Formula  Space group  System  Method  Electron affinity [eV]
(100)-oriented monoclinic Na4GaI5 surface  C2/m  6.6 Å film  r2SCAN meta-GGA  2.21
monoclinic AsSBr  P2_1/m  nanosheet, 3 layers  r2SCAN+D3(BJ)  4.83
(100)-oriented tetragonal perovskite cesium strontium chloride surface  -  7.8 Å film  BLYP  1.01
orthorhombic WSeTe  Pmmn  nanosheet, 1 layer  DFT-LDA  3.77
(100)-oriented orthorhombic YWN3 surface  Ama2  3.7 Å film  HSEsol  2.59
CsRbAu2  Amm2  (110) surface, 12.1 Å film  r2SCAN meta-GGA  2.08
(100)-oriented monoclinic AcHO2 surface  P2_1  8.5 Å film  MS2  1.27
(010)-oriented monoclinic In2ZrF6 surface  C2/m  3.9 Å film  r2SCAN meta-GGA  2.65
Na4UO5  I4/m  (001) surface, 6.9 Å film  r2SCAN+rVV10  2.19
Ag2CdSiTe4  I-42m  (100) surface, 15.7 Å film  DFT (PBEsol)  4.63
CdHg2Zn2Se5  Imm2  (100) surface, 8.3 Å film  HISS  4.18
(11-20)-oriented rhombohedral scandium sesquitelluride surface  R-3  3.5 Å film  HSE06 hybrid DFT  3.86
(110)-oriented orthorhombic CsPSSe2 surface  Immm  5.7 Å film  DFT (PBEsol)  3.40
RhGaSe3  -  nanosheet  vdW-DF2  4.76
BaS3  Aea2  (100) surface, 10.3 Å film  DFT-LDA  3.46
(100)-oriented tetragonal InAl2As2Sb surface  I-4m2  6.3 Å film  HSE06 hybrid DFT  4.66